{"formula": "monoclinic CaYNiFeO6", "sg": "Pc, No. 7", "xc": "r2SCAN+U", "effective electron mass mn* in the direction of lowest mass [m_e]": 0.71, "electron effective mass in the heaviest direction [m_e]": 1.23, "m*_DOS,e [m_e]": 1.88, "vertical energy gap from the conduction band edge to the next band up [eV]": 0.32, "minimum energy separation to the next conduction band for states near the CBM [eV]": 0.05, "splitting between the spin-up and spin-down conduction band minima [eV]": 1.33}